Simulation summary

Mg2CdZn2Te5 (space group Imm2), -0.75% biaxial strain in the (010) plane / PBE0+D3(BJ)-ATM / computed band gap 3.03 eV
GaBNP (space group P-6m2), on the lattice of AlBNP / B3LYP / computed band gap 0.95 eV